Mg3Ga2Al (Ibam), (010) surface, 7.1 Å film
functional: HSE
mean density of states in a window of roughly ±0.2 eV centred on EF: 0.379 states/eV per atom

PdTl2Br4Cl2 (I4/mmm)
functional: HSE
remark: doubtful: the cell and its end members may not have kept one structure
formation energy referenced to the Fm-3m phases of PdTl2Cl6 and PdTl2Br6: 1.166 meV/atom

CuGaBr4 (I-4), substitutional tellurium impurity at the bromine site, substituted fraction x = 1/20
functional: N12
remark: doubtful: it includes the strain energy of another functional's geometry
substitution energy: 1.65 eV

NaZn2AlSeS3 (Cm)
functional: GGA-PBEsol
average distance from Zn to its 4 nearest neighbors: 2.384 Å

SrMgPdGe2 (I-4m2), substitutional cadmium impurity at the palladium site, substituted fraction x = 1/5
functional: r²SCAN
lattice parameter along the a axis: 4.348 Å
unit-cell parameter c: 11.24 Å
mean dopant-site bond length (CN = 4): 2.778 Å
lattice volume change on a per-atom basis: 2.161 %

Sn3Ge2S2Se8 (Cm), 2D form, 2L
functional: LDA
computed minimum direct band gap: 0.251 eV

CsVS3 (P-1)
functional: r²SCAN
mean density of states in a window of roughly ±0.4 eV centred on EF: 0.156 states/eV per atom
spin polarization near EF: 77.14 %
largest single-site spin moment (m_max): 0.965 μ_B

Mg6ZnIn2 (P-62m), substitutional copper impurity at the magnesium site (12-fold site), substituted fraction x = 1/18
functional: HSE
remark: doubtful: it includes the strain energy of another functional's geometry
substitution energy: 0.35 eV